Computed values

Calculations on a single Al adatom on monolayer MoS2 under 1.5% of biaxial tension with DFT-PBEsol (remark: the same calculation in r2SCAN+rVV10 missed its lab check on barriers) yield a lowest hopping diffusion barrier of 0.269 eV.
With ωB97M-V//ωB97X-D3(BJ), we obtain for the gas-phase dissociation Ti(SiH3)Cl3⁻ → Ti(SiH3)Cl2⁻ + Cl (remark: not checked against measurements; unsure, as CCSD(T) disagrees) a ΔE_diss(0 K) of 4.62 eV.
With ωB97M-V//r2SCAN+rVV10, we obtain for the reaction O-[C3H9Si]* + Si2Cl6 → O-Si(SiCl3)Cl2* + [C3H9Si]Cl at a full inhibitor layer of (dimethylamino)trimethylsilane (bound by SiMe3(NMe2) + H* → SiC3H9* + C2H7N; 2.8 per nm²) on non-crystalline SiO₂ with 4.1 surface OH groups per square nanometer (1.45 nm² cell) (remark: not checked against measurements; an unconfirmed saddle; one patch of a glass that a learned potential made; the slab has a lower form) an apparent barrier (transition state vs. separated reactants) of 1.36 eV and a transition-state energy relative to the adsorbed state of 1.96 eV.
Calculations on a single Ru adatom on Mo(100) with RPBE (remark: the same calculation in r2SCAN+rVV10 missed its lab check on barriers) yield a lowest hopping diffusion barrier of 1.071 eV, a hopping diffusion barrier along the second easiest direction of 1.074 eV and a surface exchange barrier of 1.148 eV.
Calculations on splitting of chemisorbed SiFI₂ into adsorbed SiI₂ and a fluorine adatom on Si-terminated WSi₂(112) with the tetragonal structure with r2SCAN+rVV10//rev-vdW-DF2 (remark: not checked against measurements; the surface itself rearranges; a pose with a barely broken bond is lower) yield a reaction energy at infinite separation of the adsorbed species of -0.38 eV.
Calculations on solid Fe(C5H4Me)2 (molecular crystal, space group P21/c, 4 formula units per primitive cell) with rev-vdW-DF2 yield an average Fe-C bond distance of 2.036 Å, a closest intermolecular C···H contact of 2.68 Å, a shortest intermolecular H···H distance of 2.19 Å and a shortest intermolecular C···C distance of 3.54 Å.
With PBE0-D3(BJ)//ωB97X-D3(BJ), we obtain for the reaction Pd(O₂CH)(g) + e⁻ → Pd⁺(g) + O₂CH⁻(g) + e⁻ (remark: not checked against measurements) a thermodynamic threshold energy at 0 K of 7.86 eV.
With DFT (LDA), we obtain for wurtzite AlN co-doped with Zn (8.33% of cation sites) and Hf (8.33% of cation sites) ((0001) film at +3% biaxial strain, one quasi-random Al40Zn4Hf4N48 cell, single domain) (remark: not checked against measurements) an elastic tensor component C11 of 314 GPa, an elastic tensor component C12 of 114 GPa, an elastic tensor component C13 of 119 GPa, an elastic tensor component C33 of 221 GPa and an elastic tensor component C44 of 115 GPa.
With RPBE on r2SCAN+rVV10 geometries, we obtain for a short-circuited TiC(001)/KNbO₃(001)/TiC(001) heterostructure with KNbO₃ in the tetragonal P4mm phase (17 cation planes thick, ending in NbO2, rock-salt TiC strained to fit the film, abrupt single-domain model) (remark: the same calculation in HSE06 missed its lab check; the electrode is strained by up to 8.1%; sensitive to the k-mesh; carriers spilled into the film in r2SCAN+rVV10, so barriers and fields reflect a pinned band edge, not the interface) an electron Schottky barrier height with polarization pointing away from the interface of -0.13 eV, a φ_Bn at the interface where P points from the film into the electrode of -0.45 eV, a hole injection barrier at the electrode from which the polarization points away of 1.77 eV and a Schottky barrier for holes Φ_Bp (P toward the contact) of 2.09 eV.
With DFT-r2SCAN, we obtain for Si substituting for Mo at the tetragonal MoSi₂(110)/Ti-terminated TiN(111) coincidence interface (one antisite atom per 0.71 nm², matched at 4:9 surface cells, rotated by 0.1°, TiN strained by 0.9% and 0.6%) (remark: this method missed its lab check; an idealized interface, with no sites tried inside the TiN; the conductor would break within itself first) a Rice–Wang ΔW per antisite atom segregated to the MoSi₂ fracture surface (negative if embrittling) of -0.44 eV and an antisite-induced change in the work of separation per area, MoSi₂ fracture surface of -0.10 J/m².
With DFT-r2SCAN, we obtain for an ordered alloy with C on 1 of 8 In sites in InP [F-43m] (neutral In7CP8 cell of symmetry F-43m, in shear on (111) along [11-2], other stresses relaxed) (remark: not checked against measurements; earlier instabilities weren't tested) a theoretical strength in shear τ_th (first local maximum of the Cauchy stress) of 2.75 GPa and an engineering shear strain at peak shear stress of 21 %.
Calculations on interstitial H (charge 0; as H on metal; nearest metals Zn at 1.7 Å, Zn at 1.8 Å, Zn at 2.9 Å, Zn at 3.2 Å and Zn at 3.2 Å) in amorphous indium zinc oxide with an atomic In:Zn ratio of 1:5 with DFT-r2SCAN (remark: not checked against measurements; a learned potential made the glass; this form is never the stable one in HSE06) yield an rms EPR linewidth ΔB_rms (whole pattern, In, Ga and H hyperfine structure) of 11.7 mT, an rms width of the whole ESR spectrum from In, Ga and H hyperfine coupling with the dominant nucleus omitted of 5.8 mT and an effective fraction of the ~150-atom cell over which the spin is delocalised (participation ratio) of 0.066.
Calculations on Mo segregant at the Σ11 (113)[11̄0] STGB in fcc Rh (one solute atom per 0.84 nm²) with DFT-r2SCAN (remark: this method missed its lab check) yield a minimum segregation energy over all sites, relative to a substitutional site in bulk Rh (negative if bound) of -0.01 eV.
With RPBE on rescaled PBEsol geometries, we obtain for a free-standing 3.05 nm thick (110) film of Pt [Fm-3m] (22 atomic layers) (remark: not checked against measurements) an energy ΔE above the bulk crystalline phase (T = 0 K) of 0.103 eV/atom and an excess energy per unit nominal surface area at 0 K of 1.62 J/m².
Calculations on wurtzite AlN with B on 8.33% of the cation sites (stress-free, one quasi-random Al44B4N48 cell, uniform polarization reversal through the layered hexagonal structure) with DFT-r2SCAN (remark: not checked against measurements) yield an activation barrier for ferroelectric switching of 278.1 meV per formula unit and a ΔE between final and initial polarization states, E_final − E_initial, with dopants kept on their original sites of 0.0 meV per formula unit.
With r2SCAN+rVV10, we obtain for C₂H₂/Si(100)-p(2×2), clean surface with buckled dimers (coverage 0.85 per nm², intact) a shortest adsorbate–surface C–Si distance of 1.89 Å, a largest C-C bond length change upon adsorption of 0.153 Å and a largest C-H bond length change, adsorbed minus free molecule of 0.027 Å.
Calculations on the reaction CuI₂(g) → CuI(g) + I(g) with ωB97M-V//ωB97X-D3(BJ) (remark: not checked against measurements; the double hybrid and the other functionals disagree) yield a BDE(0 K) of 1.48 eV.
Calculations on a Ga atom (neighbours O at 1.85, 1.86, 1.87 and 1.88 Å; nearest metal Zn at 3.00 Å; 4.25 Å from the defect) at an O vacancy (charge +1; the missing O was bonded to 2 Ga and 2 Zn; nearest metals Ga at 1.7 Å, Zn at 2.0 Å, Ga at 2.5 Å, Zn at 2.7 Å and Zn at 2.9 Å) in amorphous gallium zinc oxide with an atomic Ga:Zn ratio of 1:1 with HSE06 on r2SCAN geometries (remark: a learned potential made the glass; this form is never the stable one in HSE06) yield an atomic s spin population ρ_s in the PAW sphere of 0.006 electrons, a p spin population ρ_p inside the atom's PAW sphere of 0.006 electrons and a net spin of d character in the atom's projector augmented-wave sphere of 0.001 electrons.
With B2GP-PLYP-D3(BJ)//ωB97X-D3(BJ), we obtain for the gas-phase dissociative ionization e⁻ + SiCl(OMe) → SiCl⁺ + OCH3 + 2 e⁻ (remark: not checked against measurements) a thermodynamic threshold energy at 0 K of 12.08 eV.
With B3LYP-D4/C-PCM, we obtain for the third intermediate in the aqueous cleavage of the Si-O bond of Si(OSiH3)2(OH)-OSiH3 (a cluster model of SiO2) by NH3 (3 further explicit waters, etchant at 1 mol/L, associative path; at this point: adduct) a Si–O distance to the leaving group of 1.726 Å, an internuclear separation R(Si–N) of the new bond of 1.958 Å and a ∠(new bond, bond to LG) of 89 degrees.
Calculations on an interstitial Li atom in cubic yttrium oxide (with the pure elements as reservoirs) with r2SCAN with HSE06 band edges (remark: a lower state may be missing; not checked against measurements) yield an E_form (E_F at midgap) of -0.92 eV and a stable charge state q at midgap E_F of 1 e.
Calculations on the decomposition of chemisorbed or physisorbed CH₃CH₂CH₂CH₂ to surface-bound CH₃CH₂CH₂CH and H on Al/Rh-terminated RhAl(110) with rev-vdW-DF2 (remark: this method missed its lab check) yield a transition-state energy relative to the adsorbed reactant of 0.68 eV.
With r2SCAN+rVV10, we obtain for the reaction H2O(g) → OH* + H* (dissociative adsorption) at neighbouring atoms of two dimers in one row (bare Ge and bare Ge) on 2×1-reconstructed clean Ge(001) (2.56 nm² cell) (remark: not checked against measurements) an adsorption energy before reaction (negative if bound) of -0.65 eV and a reaction energy relative to the separated reactants of -1.07 eV.
With r2SCAN+rVV10, we obtain for orthorhombic Pca2_1 Hf₀.₅Zr₀.₅O₂ doped with Ge on 6.25% of the cation sites, with uncompensated vacancies on 3.12% of the O sites (stress-free, one quasi-random Hf15Zr15Ge2O62 cell, uniform polarization reversal with oxygen crossing the cation planes, through Pbcm) a mean distance moved by the anions relative to the cations of 0.753 Å and a Z* of an anion averaged over its travel of -2.07 e.